We ran r2SCAN+U on Sr2NiRhO6 (#87) and found that its maximum local magnetic moment is 1.73 μB. We ran r²SCAN on EuAlH5 (#71) and found that its maximum local magnetic moment is 6.74 μB, its saturation magnetisation μ_0M_s is 1.17 T and its energy gain of the FM state over the most stable alternative spin configuration is 4 meV per magnetic atom. We ran r2SCAN+U on Li4Fe3O8 (#5) and found that its maximum local magnetic moment is 3.85 μB and its saturation magnetisation μ_0M_s is 0.00 T. We ran r²SCAN on Ag7Fe2O2Cl9 (I4/mmm) and found that its maximum local magnetic moment is 3.71 μB, its saturation magnetisation μ_0M_s is 0.00 T, its magnitude of the spin polarization at the Fermi level is 0.0 % and its energy gain of the FM state over the most stable alternative spin configuration is -161.8 meV per magnetic atom. When RbMn2FeS4 (P2) is calculated with r²SCAN, the maximum local magnetic moment is 4.08 μB and the saturation magnetisation μ_0M_s is 0.27 T. We ran r2SCAN+rVV10 on CuFeSeI (#156) and found that its maximum local magnetic moment is 3.24 μB and its saturation magnetisation μ_0M_s is 0.00 T. We ran r²SCAN on LiFe4S5 (P2/c) and found that its maximum local magnetic moment is 3.15 μB, its saturation magnetisation μ_0M_s is 0.00 T and its energy gain of the FM state over the most stable alternative spin configuration is -357 meV per magnetic atom. We ran r²SCAN on CaEu2UN4 (I4/mmm) and found that its maximum local magnetic moment is 6.39 μB, its saturation magnetisation μ_0M_s is 1.30 T, its magnitude of the spin polarization at the Fermi level is 100 % and its energy gain of the FM state over the most stable alternative spin configuration is 17 meV per magnetic atom.